compound & space group & case & theory & effective mass of electrons [m0] \\
\hline
Ge3Si3N8 & P31c & (0001)-plane biaxial strain: +3% & GLLB-SC & 0.35 \\
Ba3AlAs3 & Cmce & (001)-plane biaxial strain: +4.5% & DFT-PBEsol & 0.65 \\